DFT results

Formula	Symmetry	System	Theory	Minimum direct G0W0 band gap with spin-orbit coupling (HSE06 starting point) [eV]	Minimum direct gap minus fundamental gap (G0W0 on HSE06, with spin-orbit coupling) [eV]
cubic ordered Mg0.25Hg0.75Se	P-43m	start: HSE06	G₀W₀@HSE06 (with r2SCAN's spin-orbit coupling added)	0.92	0.00